Crystal & Space group & Case & Theory & Remark & Result \\
\hline
zinc blende SZn & - & Al in an interstitial position & r2SCAN with HSE06 band edges & a lower state may be missing; the guest may have taken a host atom's site; such peaks were too low in GaN & E$_{em}$ (radiative h⁺ capture, initial charge +1) 1.13 eV \\
normal spinel Al$_{2}$MgO$_{4}$ & - & Ta atom occupying an Al lattice site & r2SCAN with HSE06 band edges & such peaks were too low in GaN & E$_{em}$ (radiative h⁺ capture, initial charge +1) 2.90 eV \\
AlGa$_{3}$P$_{4}$ & P-43m & Ar in an interstitial position, an ordered alloy & r2SCAN with HSE06 band edges & the carriers may be the host's own; a lower state may be missing; such peaks were too low in GaN & emission peak energy for radiative electron capture in charge state +2 0.64 eV \\
GaAlSb2 & P-4m2 & interstitial P, an ordered alloy & r2SCAN+rVV10 with HSE06 band edges & a lower state may be missing; a charge may not be stable; such peaks were too low in GaN & emission peak energy for radiative electron capture in charge state 0 0.42 eV \\